Simulation summary

ωB97X-D3(BJ) gives the reactant complex of the gas-phase protolysis Ta(N(CH3)2)5 + CH3CH(CH3)OH → Ta(CH3CH(CH3)O)(N(CH3)2)4 + HN(CH3)2 (singlet) a r_Ta–N (bond cleaved in the reaction) of 2.08 Å, a Mayer bond order of the reaction's scissile Ta–N bond of 0.95, a r_H–O (bond cleaved in the reaction) of 0.97 Å, a Mayer bond order of the reaction's scissile H–O bond of 0.90, a r(Ta–O) for the bond made in the reaction of 2.44 Å and a Mayer bond order of the Ta–O bond formed in the reaction of 0.32.